We ran rev-vdW-DF2 on the band of the O-H stretch of weakly hydrogen-bonded OH bonded to Si (one mode per cell) at the reacting site after the step O-H* + SiMe3Cl → O-SiMe2Cl* + CH4 on a-SiO$_{2}$ terminated by OH at an areal density of 4.1 nm⁻² (cell area 1.5 nm²) (remark: one small patch, and a learned potential made the glass; the product may have lower forms) and found that its mean length of the stretching bonds is 0.985 Å.

When the band of the Si-H stretch of SiH2 bonded to two Si (2 modes per cell) at the reacting site before the step Si2H5* → SiH* + SiH4(g) (at two bonded surface atoms (Si-Si2H5 and Si-H)) on Si(110) slab with H atoms on the remaining surface sites (cell area 1.3 nm²) is calculated with rev-vdW-DF2, the mean length of the stretching bonds is 1.499 Å.